| formula | symmetry | method | result |
|---|---|---|---|
| Gd2S3-type yttrium oxide | #62 | DFT-r2SCAN | hole mass in the heaviest direction 4.11 mₑ; holes' distance to the next band at their edge 0.04 eV; electrons' least distance to the next band, among the states near their edge 0.49 eV; holes' least distance to the next band, among the states near their edge 0.00 eV; distance from the electrons' edge to the other spin's 0.00 eV; distance from the holes' edge to the other spin's 0.00 eV |
| ordered Sr$_{0.5}$Ca$_{0.5}$TeO$_3$ | #2 | DFT-r2SCAN | hole mass in the heaviest direction 25.82 mₑ; holes' distance to the next band at their edge 0.06 eV; electrons' least distance to the next band, among the states near their edge 0.03 eV; holes' least distance to the next band, among the states near their edge 0.00 eV; distance from the electrons' edge to the other spin's 0.00 eV; distance from the holes' edge to the other spin's 0.00 eV |
| LiBiO$_2$ | #11 | r2SCAN+rVV10 | hole mass in the heaviest direction 6.15 mₑ; density-of-states mass of the holes 0.96 mₑ; holes' distance to the next band at their edge 0.38 eV; holes' least distance to the next band, among the states near their edge 0.31 eV; mean hole mass within the layers 0.42 mₑ |
| Mg2PI | R-3m | r2SCAN+rVV10 | hole mass in the heaviest direction 3.08 mₑ; holes' distance to the next band at their edge 0.12 eV; electrons' least distance to the next band, among the states near their edge 0.04 eV; holes' least distance to the next band, among the states near their edge 0.03 eV; limited density-of-states mass of the electrons 1.80 mₑ |
| MgIn$_2$GeO$_6$ | #146 | DFT-r2SCAN | hole mass in the heaviest direction 4.82 mₑ; density-of-states mass of the holes 12.70 mₑ; holes' distance to the next band at their edge 0.25 eV; holes' least distance to the next band, among the states near their edge 0.02 eV |
| ordered Sn$_{0.5}$Ge$_{0.5}$I$_2$ | #11 | DFT-r2SCAN | hole mass in the heaviest direction 1.21 mₑ; holes' distance to the next band at their edge 0.12 eV; electrons' least distance to the next band, among the states near their edge 0.00 eV; holes' least distance to the next band, among the states near their edge 0.02 eV; distance from the electrons' edge to the other spin's 0.00 eV; distance from the holes' edge to the other spin's 0.00 eV |
| Hg2TeO3 | Pma2 | r2SCAN+rVV10 | hole mass in the heaviest direction 3.92 mₑ; holes' distance to the next band at their edge 0.78 eV; least vertical distance from the electrons' band to the next, near its edge 0.18 eV; holes' least distance to the next band, among the states near their edge 0.42 eV; distance from the electrons' edge to the other spin's 0.00 eV; distance from the holes' edge to the other spin's 0.00 eV |
| Bi2OS2 | P4/nmm | r2SCAN+rVV10 | hole mass in the heaviest direction 15.75 mₑ; holes' distance to the next band at their edge 0.14 eV; electrons' least distance to the next band, among the states near their edge 0.00 eV; holes' least distance to the next band, among the states near their edge 0.00 eV; mean mass of the heavier carrier 0.25 mₑ |